amorphous Ta2O5 with 4.7 OH per nm², reaction [C2H3O2]* + Ru(tmm)(CO)3 → [C2H3O2]Ru(tmm)(CO)2* + CO (Ru(tmm)(CO)3 = tricarbonyl(trimethylenemethane)ruthenium) at a full inhibitor layer of acetic acid (bound by AcOH + OH* → C2H3O2* + H2O; 3.9 per nm²), 1.27 nm² cell, gas at 10 Pa by transition-state theory on rev-vdW-DF2//r2SCAN+rVV10 (remark: not checked against measurements; from a constrained structure, not a true saddle; one patch of a glass that a learned potential made; the slab has a lower form; with estimated vibrations) -> log10 of the rate constant of the reaction from the adsorbed state in s⁻¹ (250 °C) -4.4
amorphous HfO2 with 6.7 OH/nm², functionalized by O-H* + MoO2Cl2 → O-MoO2Cl* + HCl, reaction MoO2Cl* + H2 → MoHOCl(OH)*, A = 1.19 nm², P = 10 Pa by transition-state theory on optB88-vdW//r2SCAN+rVV10 (remark: not checked against measurements; a lower path may exist; one patch of a glass that a learned potential made; with estimated vibrations) -> log10 of the rate constant of the reaction from the adsorbed state in s⁻¹ (250 °C) -4.1
hydroxylated m-ZrO2(-111) slab carrying 4.5 bridging OH per nm², reaction O-[C4H12NSi]* + Hf(NMe2)4 → O-Hf(NMe2)3* + [C4H12NSi]NMe2* (Hf(NMe2)4 = tetrakis(dimethylamido)hafnium) at a full inhibitor layer of bis(dimethylamino)dimethylsilane (bound by SiMe2(NMe2)2 + H* → SiC4H12N* + C2H7N; 2.3 per nm²), less one molecule per cell,, A = 1.33 nm², P = 10 Pa by transition-state theory on HSE06-D3(BJ)//r2SCAN+rVV10 (remark: not checked against measurements; an unconfirmed saddle; with estimated vibrations) -> log10 of the rate constant of the reaction from the adsorbed state in s⁻¹ (250 °C) -24.9
amorphous Si3N4 with 4.3 NH2 and 4.3 NH per nm², reaction [C7H5O2]* + Ru(EtCp)2 → EtCp* + [C7H5O2]Ru(EtCp) (Ru(EtCp)2 = bis(ethylcyclopentadienyl)ruthenium) at a full inhibitor layer of benzoic acid (bound by PhCOOH + NH2* → C7H5O2* + NH3; 4.3 per nm²), less one molecule per cell,, 1.16 nm² cell, gas at 10 Pa by transition-state theory on HSE06-D3(BJ)//r2SCAN+rVV10 (remark: not checked against measurements; from a constrained structure, not a true saddle; its edge-sharing tetrahedra may be unusually reactive; one patch of a glass that a learned potential made; the slab has a lower form; with estimated vibrations) -> log10 of the rate constant of the reaction from the adsorbed state in s⁻¹ (250 °C) -56.5
bare W(110), reaction MoCp2H2 → C10H11Mo* + H* (by C-H scission; MoCp2H2 = bis(cyclopentadienyl)dihydridomolybdenum) at a full inhibitor layer of (dimethylamino)trimethylsilane (bound by SiMe3(NMe2) → SiC5H14N* + ½ H2; 2.0 per nm²), 1.48 nm² cell, gas at 10 Pa by transition-state theory on rev-vdW-DF2//r2SCAN+rVV10 (remark: not checked against measurements; from a constrained structure, not a true saddle; other bonds change too; the inhibitors move aside, over an unknown barrier; the top may be a constrained point on the way into the layer; with estimated vibrations) -> log10 of the rate constant of the reaction from the adsorbed state in s⁻¹ (250 °C) -7.7
clean (100) surface of TiN, reaction butanal → C4H8O* (in which its C bonds to the surface's N), A = 1.16 nm², P = 10 Pa by transition-state theory on rev-vdW-DF2//r2SCAN+rVV10 (remark: this method missed its lab check on sticking probabilities; the path was followed in a higher electronic state; with estimated vibrations) -> log10 of the rate constant of the reaction from the adsorbed state in s⁻¹ (250 °C) 8.5
a-SiO2 with a surface OH coverage of 4.1 per nm², reaction MoCl5 → MoCl4* + Cl*, A = 1.45 nm², P = 10 Pa by transition-state theory on rev-vdW-DF2//r2SCAN+rVV10 (remark: this method missed its lab check on sticking probabilities; one patch of a glass that a learned potential made; the slab has a lower form; with estimated vibrations) -> log10 of the rate constant of the reaction from the adsorbed state in s⁻¹ (250 °C) -14.9
clean Cu(111) surface, reaction [C2H3O2]* + HfCl4 → Cl* + [C2H3O2]HfCl3* at a full inhibitor layer of acetic acid (bound by AcOH → C2H3O2* + ½ H2; 6.7 per nm²), A = 1.48 nm², P = 10 Pa by transition-state theory on optB88-vdW//r2SCAN+rVV10 (remark: not checked against measurements; with estimated vibrations) -> log10 of the rate constant of the reaction from the adsorbed state in s⁻¹ (250 °C) 7.8
clean Ru(0001) surface, reaction Ru(dmbd)(CO)3 → C9H9O3Ru* + H* (by C-H scission; Ru(dmbd)(CO)3 = tricarbonyl(2,3-dimethylbutadiene)ruthenium) at a full inhibitor layer of butylphosphonic acid (bound by BuPO3H2 → PC4H10O3* + ½ H2; 5.7 per nm²), A = 1.57 nm², P = 10 Pa by transition-state theory on rev-vdW-DF2//r2SCAN+rVV10 (remark: not checked against measurements; a structure isn't fully relaxed; a surface atom is drawn up, over an unknown barrier; from a constrained structure, not a true saddle; the reference layer relaxed to a lower form; with estimated vibrations) -> log10 of the rate constant of the reaction from the adsorbed state in s⁻¹ (250 °C) -67.2
wz-CoO(0001) with 5.7 bridging OH nm⁻², as a model of the native oxide on cobalt, reaction MoCl5 → MoCl4* + Cl* at a full inhibitor layer of acetylacetone (enol) (bound by Hacac + OH* → C5H7O2* + H2O; 2.8 per nm²), less one molecule per cell,, A = 1.40 nm², P = 10 Pa by transition-state theory on rev-vdW-DF2//r2SCAN+rVV10 (remark: not checked against measurements; its electronic state is in doubt; this method nearly closes the oxide's gap; with estimated vibrations) -> log10 of the rate constant of the reaction from the adsorbed state in s⁻¹ (400 °C) 5.9
Si0.5Ge0.5(100)-(2×1), with one H on each dimer atom, reaction Si-H* + Si2H6 → Si-SiH2(SiH3)* + H2, 1.22 nm² cell, gas at 10 Pa by transition-state theory on rev-vdW-DF2//r2SCAN+rVV10 (remark: this method missed its lab check on sticking probabilities; one random arrangement of the alloy; other bonds change too; with estimated vibrations) -> log10 of the rate constant of the reaction from the adsorbed state in s⁻¹ (250 °C) -6.4
a-Al2O3 with a surface OH coverage of 7.2 per nm², reaction C3H9Si* + H2 → C3H10Si + H* at a full inhibitor layer of (dimethylamino)trimethylsilane (bound by SiMe3(NMe2) + H* → SiC3H9* + C2H7N; 2.7 per nm²), A = 1.11 nm², P = 10 Pa by transition-state theory on optB88-vdW//r2SCAN+rVV10 (remark: r2SCAN+rVV10 missed its lab check on layers' densities and losses; one patch of a glass that a learned potential made; the slab has a lower form; with estimated vibrations) -> log10 of the rate constant of the reaction from the adsorbed state in s⁻¹ (250 °C) -13.9